Pb3S2Se in Immm, (010) surface, 6.0 Å film | GGA-PBEsol | mean nearest-neighbour distance 2.709 Å | slab thickness between the outermost nuclei 3.026 Å | minimum interatomic distance 2.667 Å
palladium diantimonide (001) surface in C2/c, t_film = 12.0 Å | GGA-PBEsol | mean nearest-neighbour distance 2.641 Å | slab thickness between the outermost nuclei 10.36 Å | minimum interatomic distance 2.582 Å
CuPt-ordered Al0.5Ga0.5As (11-20) surface, t_film = 12.2 Å | GGA-PBE | mean nearest-neighbour distance 2.473 Å | slab thickness between the outermost nuclei 10.67 Å | minimum interatomic distance 2.449 Å
Sc2Pb in P63/mmc, (10-10) surface, 17.8 Å film | GGA-PBE | mean nearest-neighbour distance 3.008 Å | slab thickness between the outermost nuclei 16.38 Å | minimum interatomic distance 2.954 Å
orthorhombic PtSi in Pnma, (100) surface, 11.2 Å film | GGA-PBEsol | mean nearest-neighbour distance 2.391 Å | slab thickness between the outermost nuclei 10.12 Å | minimum interatomic distance 2.341 Å
PdAsSe, (110) thin film, ~9 Å thick, outermost Se replaced by S | GGA-PBEsol | mean nearest-neighbour distance 2.389 Å | out-of-plane distance between the outermost atoms 8.133 Å | distance from a substituted site to the nearest host atom in the film 2.209 Å
RuNi (11-20) surface in R-3m, t_film = 5.2 Å | r²SCAN | mean nearest-neighbour distance 2.453 Å | slab thickness between the outermost nuclei 3.591 Å | minimum interatomic distance 2.449 Å
TiAg (100) surface in P4/nmm, t_film = 7.1 Å | LDA | mean nearest-neighbour distance 2.696 Å | slab thickness between the outermost nuclei 5.647 Å | minimum interatomic distance 2.548 Å
ordered AlP0.5Sb0.5 (11-20) surface in P3m1, t_film = 8.2 Å | GGA-PBEsol | mean nearest-neighbour distance 2.416 Å | slab thickness between the outermost nuclei 7.291 Å | minimum interatomic distance 2.317 Å
TiMoCo2Si2 (010) surface in Pmc21, t_film = 20.6 Å | GGA-PBEsol | mean nearest-neighbour distance 2.345 Å | slab thickness between the outermost nuclei 19.31 Å | minimum interatomic distance 2.230 Å
CuPt-type In0.5Al0.5P (11-20) surface, t_film = 8.1 Å | GGA-PBE | mean nearest-neighbour distance 2.406 Å | slab thickness between the outermost nuclei 6.817 Å | minimum interatomic distance 2.347 Å
Sc2Se2Te in R-3m, sheet, 2 layers | rVV10 | mean nearest-neighbour distance 2.725 Å | out-of-plane distance between the outermost atoms 16.20 Å | average layer spacing d_avg 9.652 Å
tetragonal lanthanum dicarbide (110) surface in I4/mmm, t_film = 11.2 Å | GGA-PBE | mean nearest-neighbour distance 1.745 Å | slab thickness between the outermost nuclei 8.463 Å | minimum interatomic distance 1.291 Å
hcp copper (0001) surface, t_film = 6.2 Å | GGA-PBEsol | mean nearest-neighbour distance 2.505 Å | slab thickness between the outermost nuclei 4.075 Å | minimum interatomic distance 2.505 Å
L10 NiFe (110) surface, t_film = 10.7 Å | GGA-PBE | mean nearest-neighbour distance 2.489 Å | slab thickness between the outermost nuclei 8.861 Å | minimum interatomic distance 2.468 Å
ordered Cd0.5Hg0.5Te (11-20) surface in P3m1, t_film = 7.0 Å | GGA-PBE | mean nearest-neighbour distance 2.807 Å | slab thickness between the outermost nuclei 5.049 Å | minimum interatomic distance 2.781 Å
Pd2Au3 in C2/m, (100) surface, 8.1 Å film | GGA-PBEsol | mean nearest-neighbour distance 2.754 Å | slab thickness between the outermost nuclei 7.045 Å | minimum interatomic distance 2.731 Å
Be2GaTi3 (10-10) surface in P-3m1, t_film = 11.0 Å | GGA-PBEsol | mean nearest-neighbour distance 2.467 Å | slab thickness between the outermost nuclei 9.815 Å | minimum interatomic distance 2.379 Å
bismuth oxysulfide (101) surface in I4/mmm, t_film = 3.6 Å | GGA-PBEsol | mean nearest-neighbour distance 2.264 Å | slab thickness between the outermost nuclei 1.994 Å | minimum interatomic distance 2.121 Å
ordered W0.8Mo0.2, (100) thin film, parent-cubic {211} orientation, thickness of about 13 Å, with replacement of the outermost tungsten by niobium | GGA-PBEsol | mean nearest-neighbour distance 2.664 Å | out-of-plane distance between the outermost atoms 11.39 Å | distance from a substituted site to the nearest host atom in the film 2.588 Å
lead(IV) sulfide (100) surface in I4/mcm, t_film = 12.1 Å | GGA-PBEsol | mean nearest-neighbour distance 2.373 Å | slab thickness between the outermost nuclei 10.37 Å | minimum interatomic distance 2.068 Å
zirconium triselenide in P21/m, 2D slab, 1-layer slab | r2SCAN+D3(BJ) | mean nearest-neighbour distance 2.539 Å | out-of-plane distance between the outermost atoms 6.211 Å | length of lattice vector a 3.760 Å | lattice parameter b 5.443 Å
HfTaSn2S8 in P2/m, 2D slab, 1-layer slab | PBE+D3(BJ) | mean nearest-neighbour distance 2.515 Å | out-of-plane distance between the outermost atoms 3.048 Å | length of lattice vector a 3.565 Å | lattice parameter b 12.85 Å
Zr2RuFeSe2 (11-20) surface in R3m, t_film = 8.4 Å | GGA-PBE (remark: doubtful) | mean nearest-neighbour distance 2.471 Å | slab thickness between the outermost nuclei 6.495 Å | minimum interatomic distance 2.380 Å